DFT results

Crystal	Space group	System	Theory	Cell volume per atom [Å³/atom]
orthorhombic VWIrCu	#47	-	vdW-DF-cx	13.5
monoclinic SrCaI4	#10	(100)-plane biaxial strain: -1%	r²SCAN+D3(BJ)	42.6
monoclinic Ta4NbW	#12	(010)-plane biaxial strain: -0.8%	PBEsol	17.1
rhombohedral ScAgSeTe	#166	-	r²SCAN+SOC	24.9
tetragonal Sr4BaS5	#139	-	r²SCANh	28.7
tetragonal CaTiAu2Ge	#119	-	PBEsol	19.7
tetragonal CaGe2Ir2	#139	-	HSE06	18.4
Ge5Si3	Pm	-	Tersoff (force field)	21.6
tetragonal CoGa2Se4	#121	(001)-plane biaxial strain: -0.75%	r²SCAN+rVV10	23.1
tetragonal AlPt	#123	-	PET-OMat-S (machine-learned potential)	14.8
orthorhombic Y2AgGe	#38	-	r2SCAN	24.2
tetragonal Pt5Au	#123	-	HSE06	15.5